First-principles data

* Sb substituting for Si at the (112)[1-10] symmetric tilt grain boundary in C11b MoSi2, substituting for Si 2.8 Å from the boundary plane, one solute atom per 0.82 nm²: DFT (r2SCAN) (remark: not checked against measurements) energy change on moving the solute from a substitutional site in bulk MoSi₂ to the segregation site -0.37 eV
* Si substituting for Mo at the coincidence interface of tetragonal MoSi2(110) with Si-terminated 3C-SiC(111), one antisite atom per 0.71 nm², matched at 4:9 surface cells, rotated by 0.1°, SiC strained by -2% and -2.3%: RPBE (remark: not checked against measurements; an idealized interface, with no sites tried inside the SiC) segregation energy at the most stable site, relative to a substitutional site in bulk MoSi₂ (negative = favorable segregation) -3.33 eV
* P substituting for Si at the coincidence interface of tetragonal MoSi2(110) with Ti-terminated TiN(111), one solute atom per 0.71 nm², matched at 4:9 surface cells, rotated by 0.1°, TiN strained by 0.9% and 0.6%: RPBE (remark: not checked against measurements; an idealized interface, with no sites tried inside the TiN) segregation energy at the most stable site, relative to a substitutional site in bulk MoSi₂ (negative = favorable segregation) -0.61 eV
* Si substituting for Mo at the coincidence interface of tetragonal MoSi2(110) with N-terminated WC-type TaN(0001), substituting on the most open Mo site, one antisite atom per 0.71 nm², matched at 4:9 surface cells, rotated by 0.1°, TaN strained by 2.8% and 2.5%: DFT (r2SCAN) (remark: not checked against measurements; an idealized interface, with no sites tried inside the TaN) energy change on moving the solute from a substitutional site in bulk MoSi₂ to the segregation site -4.17 eV